Computed values

Crystal	System	observed	Theory	Remark	VBM depth below vacuum [eV]
3R-MoTe$_{2}$	atomically thin sheet, 2 layers	MoTe2 (P63/mmc): ionisation energy = 4.9 eV ((0001) face, photoemission)	DFT (LDA)	doubtful	5.00